Simulation summary

Ba₂SrCaBi₂ (P4̄m2) was studied in r2SCAN+rVV10, where its calculated E_g equals 0.00 eV.
the ZrTi₄Ir (100) surface (C2/m) (8.1 Å film) was studied in hybrid DFT (HSE06), where its calculated E_g equals 0.00 eV.
Within DFT (LDA), V₃GaN (Cmcm) is found to have a calculated E_g of 0.00 eV.
Within r2SCAN+D3(BJ)-ATM, the LaO₃ (100) surface (Cmcm) (10.1 Å film) is found to have a calculated E_g of 0.00 eV.